DFT results

When Zr2Co3 [Cmce] is calculated with r²SCAN, the shortest Co–Co distance is 2.32 Å and the nearest-neighbour Zr–Co distance is 2.64 Å.
We ran r²SCAN on Ba4Au3Ge5 [P-6m2] and found that its nearest-neighbour Au–Ge distance is 2.58 Å, its shortest Ge–Ge distance is 2.58 Å and its nearest-neighbour Ba–Au distance is 3.51 Å.
When FeRu₂(CO)₆Cl₆·3H₂O [P-1, No. 2] is calculated with r2SCAN+U+rVV10, the nearest-neighbour H–O distance is 0.97 Å, the nearest-neighbour C–O distance is 1.13 Å, the nearest-neighbour Ru–C distance is 1.87 Å, the nearest-neighbour Fe–O distance is 2.06 Å, the nearest-neighbour H–Cl distance is 2.15 Å and the nearest-neighbour Ru–Cl distance is 2.42 Å.
We ran r²SCAN on Sc₂CS [P6₃/mmc, No. 194] and found that its nearest-neighbour Sc–C distance is 2.34 Å and its nearest-neighbour Sc–S distance is 2.66 Å.
We ran r²SCAN on NaFeCoAs₂ [I-4m2, No. 119] and found that its nearest-neighbour Co–As distance is 2.36 Å, its nearest-neighbour Fe–As distance is 2.36 Å and its nearest-neighbour Na–As distance is 3.23 Å.
When Ca₂FeNi₃P₄ [P-4m2, No. 115] is calculated with r²SCAN, the nearest-neighbour Ni–P distance is 2.25 Å, the nearest-neighbour Fe–P distance is 2.34 Å and the nearest-neighbour Ca–P distance is 3.01 Å.
We ran r²SCAN on HfCo₅ [P6/mmm, No. 191] and found that its shortest Co–Co distance is 2.36 Å and its nearest-neighbour Hf–Co distance is 2.73 Å.
We ran r²SCAN on Y5Ni2Pd [I4/mcm] and found that its shortest Ni–Ni distance is 2.62 Å, its nearest-neighbour Y–Ni distance is 2.87 Å and its nearest-neighbour Y–Pd distance is 3.16 Å.
We ran r²SCAN on Y₅ZrIr₆ [Cmmm, No. 65] and found that its nearest-neighbour Zr–Ir distance is 2.85 Å and its nearest-neighbour Y–Ir distance is 2.89 Å.
When Ce₅Rh₄ [Pnma, No. 62] is calculated with r²SCAN, the nearest-neighbour Ce–Rh distance is 2.67 Å and the shortest Rh–Rh distance is 2.82 Å.
We ran r2SCAN+U on Li₂HgMnCl₆ [R3, No. 146] and found that its nearest-neighbour Li–Cl distance is 2.50 Å, its nearest-neighbour Mn–Cl distance is 2.50 Å and its nearest-neighbour Hg–Cl distance is 2.59 Å.
When K₂OsO₃ [P6₃/m, No. 176] is calculated with r²SCAN, the nearest-neighbour Os–O distance is 1.78 Å and the nearest-neighbour K–O distance is 2.70 Å.
When Sc₅SeS₄ [Immm, No. 71] is calculated with r²SCAN, the nearest-neighbour Sc–S distance is 2.57 Å and the nearest-neighbour Sc–Se distance is 2.63 Å.
We ran r2SCAN+rVV10 on Rb2PbNpS4 [P2/m] and found that its nearest-neighbour Np–S distance is 2.67 Å, its nearest-neighbour Pb–S distance is 2.95 Å and its nearest-neighbour Rb–S distance is 3.23 Å.
We ran r²SCAN on Sr₂CaPt₇Si₂ [R-3m, No. 166] and found that its nearest-neighbour Pt–Si distance is 2.38 Å, its shortest Pt–Pt distance is 2.78 Å, its nearest-neighbour Ca–Si distance is 3.24 Å and its nearest-neighbour Sr–Pt distance is 3.29 Å.
When SrPtAl₂Ge [I4mm, No. 107] is calculated with r²SCAN, the nearest-neighbour Pt–Al distance is 2.49 Å, the nearest-neighbour Pt–Ge distance is 2.63 Å and the nearest-neighbour Sr–Ge distance is 3.19 Å.
When Sr₃Al₄Ge₂ [P-62m, No. 189] is calculated with r²SCAN, the nearest-neighbour Al–Ge distance is 2.87 Å, the shortest Al–Al distance is 2.90 Å and the nearest-neighbour Sr–Al distance is 3.11 Å.
When K₂ScP₂S₇ [P-1, No. 2] is calculated with r2SCAN+rVV10, the nearest-neighbour P–S distance is 1.99 Å, the nearest-neighbour Sc–S distance is 2.59 Å and the nearest-neighbour K–S distance is 3.08 Å.
We ran r²SCAN on SrAg2GaSi [I4mm] and found that its nearest-neighbour Ga–Si distance is 2.43 Å, its nearest-neighbour Ag–Si distance is 2.59 Å and its nearest-neighbour Sr–Ga distance is 3.39 Å.
When Ti₆Nb₂Bi [P2₁/m, No. 11] is calculated with r²SCAN, the shortest Ti–Ti distance is 2.72 Å, the nearest-neighbour Ti–Nb distance is 2.75 Å and the nearest-neighbour Ti–Bi distance is 2.91 Å.
We ran r²SCAN on Rh₂NiSb [I4/mmm, No. 139] and found that its nearest-neighbour Rh–Ni distance is 2.68 Å and its nearest-neighbour Rh–Sb distance is 2.68 Å.
When K₃CmSb₂O₆ [P-3m1, No. 164] is calculated with r²SCAN, the nearest-neighbour Sb–O distance is 1.93 Å, the nearest-neighbour distance d(Cm–O) is 2.33 Å and the nearest-neighbour K–O distance is 2.86 Å.
When PdAuZn [I4mm, No. 107] is calculated with r²SCAN, the nearest-neighbour Pd–Zn distance is 2.58 Å and the nearest-neighbour Au–Zn distance is 2.70 Å.
When TiCrPd14 [P4/mmm] is calculated with r²SCAN, the nearest-neighbour Ti–Pd distance is 2.71 Å, the shortest Pd–Pd distance is 2.72 Å and the nearest-neighbour Cr–Pd distance is 2.73 Å.
When LaFe₅Ga₇ [Imm2, No. 44] is calculated with r²SCAN, the shortest Fe–Fe distance is 2.53 Å, the nearest-neighbour Fe–Ga distance is 2.53 Å and the nearest-neighbour La–Ga distance is 2.97 Å.
We ran r²SCAN on YRhPt₄ [Cmmm, No. 65] and found that its nearest-neighbour Rh–Pt distance is 2.63 Å and its nearest-neighbour Y–Pt distance is 3.04 Å.
We ran r²SCAN on MnRuPtAl [F-43m] and found that its nearest-neighbour Mn–Pt distance is 2.62 Å, its nearest-neighbour Mn–Ru distance is 2.62 Å and its nearest-neighbour Ru–Al distance is 2.62 Å.
When C₈H₁₂N₂O₃ [P-1, No. 2] is calculated with r2SCAN+rVV10, the nearest-neighbour H–O distance is 0.98 Å, the nearest-neighbour H–N distance is 1.02 Å, the nearest-neighbour C–H distance is 1.08 Å, the nearest-neighbour C–O distance is 1.23 Å, the nearest-neighbour O–N distance is 1.31 Å and the nearest-neighbour C–N distance is 1.37 Å.
When Hf₃RuIr₂ [Cmmm, No. 65] is calculated with r²SCAN, the nearest-neighbour Hf–Ru distance is 2.80 Å and the nearest-neighbour Hf–Ir distance is 2.81 Å.
When Na3Y3(BO3)4 [P63mc] is calculated with r²SCAN, the nearest-neighbour B–O distance is 1.37 Å, the nearest-neighbour Y–O distance is 2.27 Å and the nearest-neighbour Na–O distance is 2.39 Å.
When Ba3SrRh2O9 [P-3m1] is calculated with r²SCAN, the nearest-neighbour Rh–O distance is 1.89 Å, the nearest-neighbour Sr–O distance is 2.34 Å and the nearest-neighbour Ba–O distance is 2.88 Å.
When C20H26CdN4O12S2 [P-1] is calculated with r2SCAN+rVV10, the nearest-neighbour Cd–O distance is 2.30 Å.